compound  space group  case  theory  result
SnCu2SiO6  Pmm2  constrained to the Cu2SnGeO6 lattice  PBEsol+DMFT  max. long-lived d moment (PM state) 0.892 Bohr magnetons; largest instantaneous d-shell moment m_inst 0.956 Bohr magnetons
AlCoMn2  F-43m  under +1.5% shear between [110] and [001]  PBEsol+DMFT  max. long-lived d moment (PM state) 3.157 Bohr magnetons; largest instantaneous d-shell moment m_inst 3.414 Bohr magnetons
Mn2CoSn  F-43m  +2% biaxial strain in the (111) plane  PBEsol+DMFT  max. long-lived d moment (PM state) 3.623 Bohr magnetons; largest instantaneous d-shell moment m_inst 3.759 Bohr magnetons
Al9Mo2Nb  Fmmm  -  PBEsol+DMFT  max. long-lived d moment (PM state) 0.262 Bohr magnetons; largest instantaneous d-shell moment m_inst 1.741 Bohr magnetons; QP mass enhancement 1.170
MoW4Ta  Cmm2  -  PBEsol+DMFT  max. long-lived d moment (PM state) 0.026 Bohr magnetons; largest instantaneous d-shell moment m_inst 1.737 Bohr magnetons; QP mass enhancement 1.018
Ti2Pt2GeSi  R3m  -  PBEsol+DMFT  max. long-lived d moment (PM state) 0.026 Bohr magnetons; largest instantaneous d-shell moment m_inst 1.576 Bohr magnetons
Mo2Si3C5  R3m  (0001) in-plane biaxial strain of +2%  PBEsol+DMFT  max. long-lived d moment (PM state) 0.243 Bohr magnetons; largest instantaneous d-shell moment m_inst 1.748 Bohr magnetons; QP mass enhancement 1.205
SrCuO2  Cmcm  -3% biaxial strain in the (010) plane, other dimensions held  PBEsol+DMFT  max. long-lived d moment (PM state) 0.785 Bohr magnetons; largest instantaneous d-shell moment m_inst 0.918 Bohr magnetons
Ga2RuCa  P4/mmm  -  PBEsol+DMFT  max. long-lived d moment (PM state) 0.076 Bohr magnetons; largest instantaneous d-shell moment m_inst 1.452 Bohr magnetons; QP mass enhancement 1.062
PtTi3  Pm-3n  -  PBEsol+DMFT  max. long-lived d moment (PM state) 0.205 Bohr magnetons; largest instantaneous d-shell moment m_inst 1.641 Bohr magnetons; QP mass enhancement 1.208
Co4Ni4AsP3  I4mm  at 10 GPa  PBEsol+DMFT  max. long-lived d moment (PM state) 0.073 Bohr magnetons; largest instantaneous d-shell moment m_inst 1.349 Bohr magnetons; QP mass enhancement 1.306
Au4Cr  C2/m  (001) in-plane biaxial strain of +3%  PBEsol+DMFT  max. long-lived d moment (PM state) 4.381 Bohr magnetons; largest instantaneous d-shell moment m_inst 4.459 Bohr magnetons